DFT results

DFT-HSE06 run on orthorhombic hafnium cobalt boride (Hf2Co5B4) (space group Fmmm, #69), Mn atom occupying a Co lattice site (MnCo) (site 1 of 3), substituted fraction x = 1/15 finished: electronic density of states near the Fermi level (within about 0.4 eV) = 0.247 states/eV per atom
DFT-PBEsol run on monoclinic zinc monosulfide (space group Cm, #8), Si atom occupying a S lattice site (SiS) (site 4 of 5), substituted fraction x = 1/20 (remark: doubtful) finished: net μ_spin per cell = 0.222 μ_B, largest on-site spin moment = 0.050 μ_B